Calculated properties

MACE-MPA-0 (machine-learned potential) gives BaAl2SnO6 [P4/mmm] (remark: without LO-TO splitting) a top zone-centre optical mode of 742 cm⁻¹.
DFT (PBEsol) gives MgZn3S3Te [P3m1] an electron effective mass m* of 0.15 m_0.
DFT (PBEsol) gives Sr2HfTiO6 [Fm-3m] an electron effective mass m* of 0.59 m_0.
SevenNet-l3i5 (machine-learned potential) gives NbFeSb [F-43m] a volume of 17.7 A^3/atom.
PBE+D3(BJ) gives SbVCl4I4 [Pmmm] (shear strain of +4.5% between the [100] and [001] directions) an average nearest-neighbor distance of 2.554 angstrom, a distance from iodine to the closest atom in its first coordination shell of 2.737 angstrom and a distance from I to its farthest first-shell neighbor of 2.979 angstrom.
rev-vdW-DF2 predicts that W2SeTe3 [P3m1] (ordered P3m1 structure with 7% unlike-atom pairs) has a cell parameter a of 3.475 angstrom, a lattice parameter c of 13.86 angstrom, a density of 9.502 g cm⁻³ and an average nearest-neighbor distance of 2.677 angstrom.
HSE06 hybrid DFT predicts that YIn4N5 [I4/mmm] (on the lattice of YSc4N5) has a calculated E_g^dir of 1.802 eV.
r2SCAN meta-GGA predicts that VSeTe [R3m] has a DOS near E_F (about ±0.2 eV) of 0.183 states/eV per atom, a ⟨v_F⟩ of 2.091 10⁵ m/s, a DOS spin polarization near E_F of -12.65 % and a maximum spin magnetic moment on a single atom of 1.085 μB.
r2SCAN meta-GGA predicts that YScIn2N4 [Pm] (+1.5% equibiaxial strain in (001)) has an electron effective mass m* of 0.23 m_0.
DFT (PBE) gives Mg2CdZnS4 [Pm] (cell parameters taken from Mg2CdZnSe4) a lowest zone-center optical phonon frequency (negative if imaginary) of 60.55 cm⁻¹ and a mean clamped-ion dielectric constant of 5.030.
r2SCAN meta-GGA predicts that InAlAsSb [R3m] (-1.5% [0001] uniaxial strain) has a strain energy E_s of 1.984 meV atom⁻¹ and a stress along the uniaxial loading direction (positive for tension) of -1.475 GPa.
MACE-MPA-0 (machine-learned potential) gives CaZrP2 [R-3m] a Voigt–Reuss–Hill shear modulus of 55.43 GPa, a modulus of elasticity (Hill average) of 134.1 GPa, a second-order elastic constant C11 of 154.0 GPa, a second-order elastic constant C12 of 34.30 GPa, a second-order elastic constant C13 of 45.87 GPa and a second-order elastic constant C33 of 132.6 GPa.
PBE+D3 gives MgCd3Te4 [P3m1] (+1% [11-20] uniaxial strain) a calculated E_g^dir of 1.155 eV.
PET-OMat-S (machine-learned potential) predicts that Zn7Se2Te5 [R3m] (remark: without LO-TO splitting) has a top zone-centre optical mode of 215 cm⁻¹.
SevenNet-0 (machine-learned potential) gives HfZr2NbO8 [Amm2] a formation enthalpy of -3.12 eV atom⁻¹.
PBE+D3(BJ) predicts that WMoTe4 [Pm] has a cell parameter a of 6.298 angstrom, a cell parameter along the b axis of 3.482 angstrom, a lattice parameter c of 13.40 angstrom, a density of 8.933 g cm⁻³, an average nearest-neighbor distance of 2.737 angstrom and an interaxial angle β in the conventional cell of 90.34 °.
DFT (PBEsol) predicts that K2CuAsCl6 [Fm-3m] has a density of 2.986 g cm⁻³, an average nearest-neighbor distance of 2.647 angstrom, a cell parameter a of 9.848 angstrom and a mean As-site bond distance (CN = 6) of 2.494 angstrom.
DFT (PBEsol) predicts that tetragonal Ru2Si3 (-4.5% strain along the [001] axis, no transverse cell relaxation) (remark: doubtful) has a strain energy E_s of 34.02 meV atom⁻¹.
DFT (PBE) gives Ta4OsFe2Ir [R-3m] a calculated bandgap of 0.00 eV.
r2SCAN meta-GGA gives BeHg2S2Se [P3m1] (remark: doubtful: the gap is so narrow that the bands may be crossed or inverted) a calculated bandgap of 0.14 eV.
DFT (PBEsol) predicts that Sc2Zr2O7 [Fd-3m] has a lowest zone-center optical phonon frequency (negative if imaginary) of -140.9 cm⁻¹.
DFT (PBEsol) gives SnGe2Si3N8 [C2] (-1% equibiaxial strain in (001)) a volume of 10.9 A^3/atom.
r2SCAN meta-GGA predicts that KYZr2O6 [P4/mmm] has an electron effective mass m* of 0.55 m_0.
DFT (PBEsol) gives W2Mo [P-3m1] (under biaxial strain of +3% in the (0001) plane, other dimensions fixed) a lowest zone-center optical phonon frequency (negative if imaginary) of 143.9 cm⁻¹.